Simulation summary

Compound	Symmetry	Case	Functional	Remark	Density of states within about 0.4 eV of the Fermi level [states/eV per atom]
LiBa₃Ta₂O₉ (lithium barium tantalum oxide)	P3̄m1	-	PBEsol	-	0.643
GaAlAs₂ (gallium aluminum arsenide)	P3̄m1	-	r2SCAN	-	0.316
Ti2Hf3C3N2	R3m	-	PBEsol	-	0.252
YGaAl₂ intermetallic	P4/mmm	silicon atom occupying an aluminum lattice site (Si_Al), substituted fraction x = 1/16	TASK	-	0.289
Sr₆IrRh intermetallic	Amm2	neutral strontium vacancy defect (Vac_Sr) (site 1 of 4), calculated in a cell of 24 atoms	mTASK	-	0.532
Nb3Se4	P63/m	Si substituting for Nb, 1 in 12	r2SCAN	-	0.385
La₂Ag₃InAl₄ intermetallic	P4̄m2	-	HSE06	-	0.378
La₃Rh₂In₃ intermetallic	P1̄	neutral rhodium vacancy defect (Vac_Rh), calculated in a cell of 32 atoms	vdW-DF2	-	0.684
SrCa₂Zn₂ intermetallic	P4/mbm	-	revTPSS	-	0.771
Ge₅Si₃C₆	Cm	bismuth atom occupying a germanium lattice site (Bi_Ge) (site 4 of 5), substituted fraction x = 1/15	r2SCAN	-	0.147
ZnC (zinc carbide)	P3̄m1	-	LDA	-	0.131
nickel carbide	R3̄c	chlorine atom occupying a carbon lattice site (Cl_C), substituted fraction x = 1/8	TM	doubtful: the average over energy may be far from the value at the Fermi level itself, and can even change the other way	0.646